[ωB97M-V//ωB97X-D3(BJ)] an intermediate of the gas-phase protolysis Ti(CH3)2Cp2 + HI → Ti(CH3)2CpI + CpH, singlet, whose only reacting bonds are the old Ti-C and the new H-C (remark: not checked against measurements): ΔH(298 K) relative to separated reactants = 105.8 kJ/mol
[ωB97M-V//ωB97X-D3(BJ)] product complex of the gas-phase protolysis Sc(acac)3 + HI → Sc(acac)2I + Hacac, singlet; Hacac: acetylacetone (enol), acac: acetylacetonate (remark: not checked against measurements): ΔH(298 K) relative to separated reactants = -39.1 kJ/mol
[PBE0-D3(BJ)//ωB97X-D3(BJ)] the product complex of the gas-phase ligand exchange WF6 + In(CH3)3 → W(CH3)F5 + In(CH3)2F, singlet (remark: not checked against measurements): ΔH(298 K) relative to separated reactants = -72.3 kJ/mol
[PBE0-D3(BJ)//ωB97X-D3(BJ)] product complex (PC) for the ligand exchange RuOF₄(g) + Zn(C₂H₅)₂(g) → RuO(C₂H₅)F₃(g) + Zn(C₂H₅)F(g), singlet (remark: not checked against measurements): ΔH(298 K) relative to separated reactants = -253.7 kJ/mol
[PBE0-D3(BJ)//ωB97X-D3(BJ)] reactant complex (RC) of the protolysis PtF₆(g) + PH₃(g) → Pt(PH₂)F₅(g) + HF(g), triplet (remark: not checked against measurements; strong spin-orbit coupling is left out): ΔH(298 K) relative to separated reactants = -168.3 kJ/mol
[PBE0-D3(BJ)//ωB97X-D3(BJ)] the reactant complex of the gas-phase insertion Ni(tmeda)Cl2 + SiF2 → Ni(SiClF2)(tmeda)Cl, triplet; tmeda: tetramethylethylenediamine (remark: not checked against measurements): ΔH(298 K) relative to separated reactants = -101.6 kJ/mol
[ωB97M-V//ωB97X-D3(BJ)] the reactant complex of the gas-phase protolysis TaH3Cp2 + HI → TaH3CpI + CpH, singlet (remark: not checked against measurements): ΔH(298 K) relative to separated reactants = -23.2 kJ/mol
[ωB97M-V//ωB97X-D3(BJ)] Ta(CH₃)₃Cl₂···H pre-reaction complex for gas-phase abstraction leading to Ta(CH₂)(CH₃)₂Cl₂ + H₂, doublet (remark: not checked against measurements): ΔH(298 K) relative to separated reactants = 1.3 kJ/mol